[r2SCAN+rVV10] bare (0001)-oriented ruthenium surface, surface Ru atom (bonded to 9 Ru, and to 2 C of the adsorbate; level with the adsorbate-free surface's top heavy atom) beside intact adsorbed benzotriazole, surface coverage 0.99 nm⁻²: length of the shortest ruthenium–ruthenium bond = 2.59 Å, maximum Ru–Ru bond length = 2.73 Å, smallest r(Ru–C) to the adsorbed species = 2.25 Å, largest Ru(surface)–C(adsorbate) bond distance = 2.32 Å